Calculated properties

In6TeS3Se2 (P3m1, #156), substitutional P on the S site (P_S) (site 2 of 3), 1 in 9
functional: r2SCAN+rVV10
substitution energy: 1.89 eV

Hf2CSb (R-3m, #166), substitutional B on the C site (B_C), 1 in 7
functional: r2SCAN
substitution energy: 0.53 eV

CdHg2Te3 (Pm, #6), substitutional Au on the Cd site (Au_Cd) (site 1 of 2), 1 in 4
functional: SOGGA
substitution energy: 1.04 eV

K3B6O10Br (R3m), Na substituting for K, 1 in 6
functional: PBEsol
substitution energy: 0.45 eV